Simulation summary

Q: What does r2SCAN meta-GGA give for a complex of indium-site gallium and oxygen-site fluorine in bixbyite In2O3 (+1 charge state, on the indium site with 6 oxygen neighbors between 2.13 and 2.23 Å) (remark: such values missed their lab check, which had only other elements)?
A: The initial-state In 3d binding-energy shift from the perfect crystal (mean over 2 atoms 2.6 Å from the defect's centre) is 0.58 eV, the initial-state In 3d binding-energy shift from the perfect crystal (one atom 2.7 Å from the defect's centre) is 0.50 eV, the initial-state In 3d binding-energy shift from the perfect crystal (one atom 3.6 Å from the defect's centre) is 0.45 eV and the initial-state In 3d binding-energy shift from the perfect crystal (one atom 4.4 Å from the defect's centre) is 0.25 eV.